Computed values

tetragonal Hf3Os2Hg2 (001) (space group #139) | r²SCAN | surface energy σ 0.66 J/m²
hexagonal WSi2N4 (0001) (space group #194) | r²SCAN | surface energy σ 0.05 J/m²
monoclinic Ni4TlPb4Bi8 (120) (space group #4), no spin | r²SCAN | surface energy σ 0.18 J/m²
Pb2(BF4)F3 (space group P-1), (001) surface | r²SCAN+rVV10 | surface energy σ 0.21 J/m²
monoclinic HfSe2I2 (111) (space group #12) | r²SCAN+rVV10 | surface energy σ 0.22 J/m²
hexagonal Sm2IrB3 (20-21) (space group #191) | r²SCAN | surface energy σ 1.14 J/m²
hexagonal NdThNi4 (10-12) (space group #191), no spin | GGA-PBEsol | surface energy σ 1.36 J/m²
orthorhombic SrZnTe2 (113) (space group #62) | r²SCAN+rVV10 (remark: perhaps lowered by a distortion) | surface energy σ 0.47 J/m²